Computed values

Task: estimate the MACE-MPA-0 (machine-learned potential) result for CdO5Zn4 (space group I4/mmm).
Answer: single-crystal elastic constant C44 63.93 GPa, Poisson's ratio (Voigt–Reuss–Hill average) 0.345, polycrystalline longitudinal sound velocity 5.740 km/s, v_t (polycrystal) 2.789 km/s and Debye temperature derived from elastic moduli 419.9 K

Task: estimate the PET-OMAD-S (machine-learned potential) result for CGe6Si3 (space group R3m).
Answer: single-crystal elastic constant C44 40.51 GPa, Poisson's ratio (Voigt–Reuss–Hill average) 0.265, Vickers hardness predicted by an empirical model 6.785 GPa, polycrystalline longitudinal sound velocity 5.586 km/s, v_t (polycrystal) 3.157 km/s and Debye temperature derived from elastic moduli 387.8 K